DFT results

| compound | space group | theory | remark | E_f [eV/atom] | experimental value |
|---|---|---|---|---|---|
| hexagonal PbZnGe4N2 | P-6m2 | r2SCAN+rVV10 | - | 0.38 | - |
| C3H9IPb | P21/m | r2SCAN+D3(BJ) | - | -0.14 | - |
| rhombohedral Ni2IrGe4 | R-3m | r2SCAN meta-GGA | - | -0.22 | - |
| orthorhombic HgCuAgGeSe4 | Ama2 | PET-OMat-S (machine-learned potential) | - | -0.16 | - |
| LiHgBi | Cmcm | DFT-LDA | doubtful: it includes the strain energy of another functional's geometry | -0.22 | - |
| tetragonal Nb7Si | I4/mmm | vdW-DF-cx | doubtful: it includes the strain energy of another functional's geometry | -0.10 | - |
| tetragonal MgBa5 | P4/mmm | HSE06 hybrid DFT | - | -0.01 | - |
| hexagonal Mg7P3 | P63mc | r2SCAN+SOC | doubtful: it includes the strain energy of another functional's geometry | -0.41 | - |
| rhombohedral Pt4Mo | R-3m | DFT (PBEsol) | - | -0.14 | - |
| Cr3Co | Cmcm | r2SCAN meta-GGA | doubtful: it includes the strain energy of another functional's geometry | 0.17 | - |
| orthorhombic Lu2La2SiGeO | Cmmm | r2SCAN meta-GGA | - | -1.54 | - |
| monoclinic C6BrI2N3O6 | C2 | DFT-LDA | doubtful: it includes the strain energy of another functional's geometry | -0.16 | - |
| monoclinic Cu21AuIr2 | P2/m | DFT (PBEsol) | - | 0.05 | - |
| tetragonal Co2Nb5 | I4/mmm | HSE06 hybrid DFT | - | 0.24 | - |
| hexagonal Cu2YMg | P63/mmc | HSE06 hybrid DFT | doubtful: it includes the strain energy of another functional's geometry | -0.22 | - |
| monoclinic Al2STe2 | C2/m | MACE-MPA-0 (machine-learned potential) | doubtful: it includes the strain energy of another functional's geometry | -0.66 | - |
| orthorhombic Nb2TaTi3GeSi2 | Imm2 | DFT (PBEsol) | - | -0.67 | - |
| Ti4MnPd3 | P4/mmm | r2SCAN meta-GGA | - | -0.46 | - |
| rhombohedral Hg7S6Te | R-3m | MS-PBEl | doubtful: it includes the strain energy of another functional's geometry | 0.11 | - |
| D019 InTi3 | P63/mmc | r2SCAN meta-GGA | - | -0.19 | - |
| rhombohedral Sc2Bi2BaS7 | R32 | r2SCAN meta-GGA | - | -1.29 | - |
| rhombohedral MgIr2Sc4 | R-3m | PET-OMAD-S (machine-learned potential) | - | -0.64 | - |
| hexagonal silver(I) cyanide | P6mm | PET-MAD-S 1.6+D3(BJ) (machine-learned potential) | doubtful: it relaxed to a cell whose proportions differ from the given one's by over 8% | 0.45 | AgCN (R3m): formation enthalpy = 33.8 kcal/mol (298 K) |
| tetragonal NiTiSrAs2 | I-4m2 | DFT-LDA | - | -0.94 | - |